First-principles data

At the LAK + Landauer transport level, the Σ7 (111) twist grain boundary in fluorite CoSi2 (remark: the same calculation in r2SCAN missed its lab check on pure metals' clean boundaries) shows an area-specific resistance of 2.10 fΩ m², an average electron reflection coefficient of 63.2 % and a Landauer G/A of 0.3010 ×10¹⁵ S/m².
According to r²SCAN+rVV10 on rescaled rev-vdW-DF2 geometries, atomic N on the Ru(10-10) surface (1.4 N atoms/nm², most stable site) (remark: the same calculation in rev-vdW-DF2 missed its lab check on pure metals) has a N chemisorption energy (gas ref. NH3 − 3/2 H2, exothermic negative) of 0.19 eV.
At the r²SCAN+rVV10 level, AlN(10-10), with one NH2 on each top Al and one H on each top N, after adsorbing 6.5 HCl per nm² (0.93 nm² cell) shows a mean Bader charge (added Cl held by hydrogen bonds alone) of -0.79 e.
At the DD-PBE0 on HSE06 geometries level, F on O's site next to a vacancy of Zn in wurtzite ZnO (space group P63mc) (charge +1, spin 1, about Cs symmetry, nucleus: F with 3 Zn at 2.05 to 2.06 Å, part of the defect, 3.61 Å from the atom with the most spin) shows a ¹⁹F isotropic hyperfine interaction A_iso of -0.97 MHz, a ¹⁹F axial hyperfine parameter (A∥ − a_iso)/2 of 1.51 MHz and a Voronoi spin population of the atom of 0.001 electrons.
At the rev-vdW-DF2 level, the reaction of Ti(CH3)Cl3* with H* to form TiCl3* and CH4* on Si-terminated C49-TiSi2(021) (cell with a < c < b) (remark: this method puts whole depositions too far uphill; the surface itself rearranges) shows a reaction energy with each species adsorbed separately of -1.47 eV.
According to r²SCAN+rVV10, single Ru atom on freestanding pristine monolayer 1H-WS2 (at the relaxed adatom position) has a Q_B(Ru) of 0.38 e, a Ru magnetic moment (Hirshfeld) of 1.39 μ_B, a spin moment of the whole cell (N↑ − N↓) of 2 μ_B, a shortest Ru–S distance d_min of 2.25 Å and a shortest Ru–W distance d_min of 2.71 Å.
According to ωB97M-V/SMD//B3LYP-D4 with 12 explicit outer waters plus a DLPNO-CCSD(T) correction found without them, the aqueous equilibrium [Cu(C2H3O2)(H2O)] + C2H3O2⁻ ⇌ [Cu(C2H3O2)2]⁻ + H2O (ligand, in any protonation state: acetate) (remark: the same calculation in ωB97M-V/SMD missed its lab check; the method's mean absolute error on like measurements is 2.3 log units) has a log K for binding at 25 °C of 1.3.
According to ωB97X-D3(BJ), gaseous SiH3SiH⁺ (doublet, cation of: silylsilylene) has a ZPE of 0.845 eV, a lowest harmonic frequency of 96 cm-1 and a highest vibrational frequency in the harmonic approximation of 2339 cm-1.
At the rev-vdW-DF2 level, AlHI2 adsorbed on IrAl(110) exposing both Al and Ir atoms (remark: this method missed its lab check on binding energies; a bond is so stretched that an adsorbate may be little more than its pieces; some starts fell apart, so it may be short-lived) shows a harmonic-oscillator adsorption free energy at 10 Pa, 200 °C of -1.95 eV, a harmonic-oscillator adsorption free energy at 10 Pa, 300 °C of -1.68 eV and a harmonic-oscillator adsorption free energy at 10 Pa, 400 °C of -1.42 eV.
At the HSE06 on r²SCAN geometries level, an O atom (bonded to 2 Ga and 1 Zn; 3.98 Å from the defect) at an O vacancy (charge 0; the missing O was bonded to 2 In, 1 Ga and 1 Zn; nearest metals Ga at 2.0 Å, Zn at 2.5 Å, In at 2.6 Å, In at 2.9 Å and Zn at 3.3 Å) in amorphous InGaZnO4 of low density (4.75 g/cm³) (remark: such values missed their lab check; a learned potential made the glass) shows a ¹⁷O C_Q of 5.46 MHz.
According to DD-r²SCAN, a Sr-for-Hf substitution in polar orthorhombic hafnia (space group Pca2_1) (energetically preferred configuration in each charge state) (remark: not checked against measurements) has a minimum principal component of the elastic dipole tensor, charge state -2, Fermi level at the valence band maximum (positive for expansion) of 16.1 eV, a middle eigenvalue of the elastic dipole tensor, charge state -2, E_F at the valence band maximum (positive for lattice expansion) of 21.7 eV and a highest principal component of the elastic dipole tensor, P_max (charge state -2, Fermi level at the valence band maximum, positive for expansion of the host) of 28.1 eV.
At the scalar-relativistic r²SCAN level, the Ni + Tl system (two neutral atoms in free space) (pair potential normalized to the Coulomb repulsion of the bare nuclei, lowest electronic state obtained) (remark: not checked against measurements) shows a screening function Φ(R = 0.35 Å) of 0.0857, a screening function Φ(R = 0.4 Å) of 0.0668, a screening function Φ(R = 0.45 Å) of 0.0531, a screening function Φ(R = 0.5 Å) of 0.0426, a screening function Φ(R = 0.6 Å) of 0.0270 and a screening function Φ(R = 0.7 Å) of 0.0175.
At the optB88-vdW//r²SCAN+rVV10 level, the reaction BuCN → C5H8N* + H* (by C-H scission, on the surface's metal atoms; BuCN = pentanenitrile) on bare TiN(100) (1.16 nm² cell) (remark: not checked against measurements) shows a reaction energy before product desorption, relative to the separated reactants of -0.84 eV.
According to LAK on r²SCAN geometries, an O atom (bonded to 2 Ga and 2 Zn at 1.86 to 2.14 Å) in amorphous GaZnO_x (Ga/Zn = 5/1) (pristine, quenched model 1) (remark: such values missed their lab check; a learned potential made the glass) has a ¹⁷O C_Q of -1.93 MHz.
According to r2SCAN, the tetragonal P42/nmc phase of ZrO2 with Y on 6.25% of the cation sublattice, 1.56% of O sites vacant for charge compensation and a further 3.12% vacant without compensation (zero stress, one Zr30Y2O61 special quasirandom structure (SQS)) (remark: the same calculation in r2SCAN+rVV10 missed its lab check) has an energy relative to the polar orthorhombic Pca2_1 phase of -8.8 meV per formula unit.
At the ωB97M-V//ωB97X-D3(BJ) level, the reactant complex of the gas-phase ligand exchange Pt(MeCp)(CH3)3 + AlH(CH3)2 → PtH(MeCp)(CH3)2 + Al(CH3)3 (calculated as a singlet) (remark: not checked against measurements) shows a relative enthalpy ΔH at 298 K (isolated reactants taken as zero) of -60.5 kJ/mol.
At the r2SCAN level, nickel impurity atoms dissolved in zirconium (Zr) (space group P6_3/mmc) (remark: this method missed its lab check) shows an equilibrium activation enthalpy of interstitial diffusion, with its most stable site as the zero of energy of 0.29 eV.
According to HISS, self-trapped holes (a peroxide at charge +2) in amorphous In-Ga oxide (In:Ga = 1:1) (on atoms within a few Å of an O site at the top of the valence band, originally bonded to Ga at 1.87 Å, In at 2.04 Å, In at 2.23 Å) (remark: a learned potential made the glass; not checked against measurements, and a related check on crystals missed; one site in one model) has a transition level (0/2+) below E_c of 1.64 eV and a transition level (0/2+) above E_v of 1.92 eV.
According to LAK on r²SCAN geometries, an O atom (neighbours Ga at 1.84 Å (which has 3 O), Zn at 1.92 Å (4 O), Zn at 2.16 Å (4 O); 3.21 Å from the defect) at an O vacancy (charge +1; the missing O was bonded to 1 Ga and 3 Zn; nearest metals Ga at 1.6 Å, Zn at 2.3 Å, Zn at 2.4 Å, Zn at 2.5 Å and Ga at 3.5 Å) in amorphous Ga-Zn oxide (Ga:Zn = 1:2) (remark: not checked against measurements; a learned potential made the glass; this form is never the stable one in HSE06) has a ¹⁷O isotropic hfcc of -39.7 MHz, a ¹⁷O HFC tensor principal value of least magnitude of -27.4 MHz, a ¹⁷O hyperfine principal value (intermediate in magnitude) of -28.0 MHz and an oxygen-17 principal hyperfine parameter A of largest magnitude of -63.9 MHz.
According to r²SCAN+rVV10, W ad-cluster of 4 atoms on W(110) (lowest-energy structure found, unreacted with the surface) (remark: this method missed its lab check) has a binding energy per atom relative to isolated adatoms (positive = bound) of 0.43 eV, an adatom detachment energy (one atom, final state an isolated adatom) of 1.05 eV, a per-atom energy with the bulk metal as zero of 1.02 eV, a binding energy per atom relative to free atoms (positive = bound) of 7.33 eV and a dissociation energy into adsorbed 2-atom and 2-atom clusters of 1.27 eV.
At the transition-state theory on rev-vdW-DF2//r²SCAN+rVV10 (no better than guessing on published processes) level, the initial uptake of tetrakis(dimethylamido)hafnium after the inhibitor trimethylamine (100 Pa; a layer with a one-molecule gap in each cell wherever it stays) on bare Ru(0001) versus amorphous HfO2 with 6.7 OH per nm² (precursor at 10 Pa) (remark: this method missed its lab check on sticking probabilities; first steps on ideal surfaces, not a film's selectivity; one patch of a glass that a learned potential made; this approach missed its lab check on selectivity; uptake on Ru(0001) may be too high) shows a log10 of the uptake selectivity for Ru(0001) over HfO2 (ratio of rates) at 150 °C of -8.4, a log10 of the uptake selectivity for Ru(0001) over HfO2 (ratio of rates) at 250 °C of -8.8 and a log10 of the uptake selectivity for Ru(0001) over HfO2 (ratio of rates) at 350 °C of -8.9.
According to B2GP-PLYP-D3(BJ)//ωB97X-D3(BJ), the gas-phase dissociative ionization e⁻ + GeCl3(dmp) → GeCl3⁺ + dmp + 2 e⁻ (dmp: 3-dimethylaminopropyl) (remark: not checked against measurements) has a 0 K thermochemical limit for the reaction of 11.92 eV.
According to optB88-vdW//rev-vdW-DF2, SiHCl* dissociation to SiH* + Cl* over the hexagonal MoSi2(10-11) surface with Si termination (remark: the same calculation in rev-vdW-DF2 missed its lab check; the saddle has no imaginary mode on a rigid slab; the surface itself rearranges) has an E_a from the adsorbed reactant of 0.14 eV.
According to r²SCAN+rVV10, the reaction Si-O + NH3 → Si-NH2 + H-O of one molecule with one Si-O bond in amorphous Si4O5N2 (at one 1.61 Å bond picked as typical, with the attacked Si bonded to 3 O and 1 N, and the leaving O to 2 Si at an angle of 131° to the bond) (remark: barely checked against measurements; a learned potential made the glass; probably about 0.2 eV too low, to judge by coupled cluster on molecules; the attacked bond doesn't fully break) has a TS energy (relative to the isolated molecule and bare glass) of 1.85 eV and a reaction barrier measured from the molecule's most stable state beside the bond of 1.78 eV.
According to optB88-vdW//rev-vdW-DF2, the reaction CH2NH* → CHNH* + H* on Si-terminated Mo3Si(110) (remark: not checked against measurements) has a reaction energy with each species adsorbed separately of 0.54 eV.
At the scalar-relativistic r²SCAN level, the B + Sb system (two neutral atoms in free space) (for the lowest state found, signed by the polarity of the antimony end) shows a dipole moment at R = 1.5 Å of 0.24 D, a dipole moment at R = 1.6 Å of 0.18 D, a dipole moment at R = 1.8 Å of 0.78 D and a dipole moment at R = 2 Å of 0.68 D.
At the PBEsol (partly with r²SCAN force constants) + T-matrix level, substitutional Cl in cubic diamond (carbon) (net charge: -1, number of unpaired electrons: 2) (remark: not checked against measurements; leaves out scattering by the defect's spin or reorientation; from a small supercell, whose images affect the defect strongly; the force constants are rough) shows a frequency of resonant phonon scattering of 7.5 THz.
According to DLPNO-CCSD(T)/CBS//B3LYP-D4 plus ωB97M-V/SMD solvation, F⁻-induced Si–O bond scission in the SiO2 model cluster Si(OSiH3)(OH)F-OSiH3 in water (3 additional explicit water molecules, 1 M etchant, associative mechanism) (remark: this method missed its lab check) has a free energy of the pre-reaction complex with respect to the isolated reactants at 25 °C of 21.8 kJ/mol, a Gibbs energy of activation Δ‡G for TS1 measured from the isolated reactants (formation of the Si-F bond, 25 °C) of 35.2 kJ/mol, a free energy of the adduct intermediate relative to the isolated reactants at 25 °C of 4.5 kJ/mol, a ΔG_TS2 relative to the free reactants (Si-O breaking, T = 25 °C) of 75.4 kJ/mol and a free energy of the product complex with respect to the isolated reactants at 25 °C of 18.4 kJ/mol.
At the RPBE ΔSCF on r²SCAN+rVV10 geometries level, a C atom (bonded to 3 C) of intact adsorbed Pt(MeCp)Me3 on clean (010) face of orthorhombic NiSi (Pnma, shortest axis b) (areal coverage of 0.89 per square nanometer) (remark: its lab check passed, but had no case like this; the thin slab distorts; the surface is metastable, as it has a lower form; partly dissociated, with a bond stretched by over 18%; at best metastable, as a reacted form is lower) shows a C 1s BE (vs. E_F, one-point calibration to experiment) of 284.40 eV.
At the PW6B95-D3(BJ)//ωB97X-D3(BJ) level, the pre-reactive complex for HfI4 + Si(OH)(CH3)(OSiH3)2 → Hf(OSi(CH3)(OSiH3)2)I3 + HI (gas phase) (singlet; second reactant: a molecular model of a silanol beside a methyl; surface modeled: a low-k organosilicate) (remark: not checked against measurements) shows a relative enthalpy ΔH at 298 K (isolated reactants taken as zero) of -83.6 kJ/mol.
According to HSE06 ΔSCF on r²SCAN geometries, a defect pair of an O-for-N substitution and an Al-for-Ga substitution in alpha-gallium(III) nitride (charge +1, atom: O with 1 Al at 1.90 Å and 3 Ga at 2.06 to 2.08 Å, part of the defect) (remark: such values missed their lab check) has an O 1s BE shift referenced to the oxygen-on-nitrogen defect with charge +1 of 0.12 eV.
At the ωB97M-V/C-PCM//B3LYP-D4 with no outer waters level, the reaction [Ge(OH)4] + HF ⇌ [GeF(OH)3(H2O)] in aqueous solution (remark: not checked against measurements, and ωB97M-V/SMD's mean absolute error on binding constants is 8.1 log units) shows a log K_eq at 25 °C of 3.0.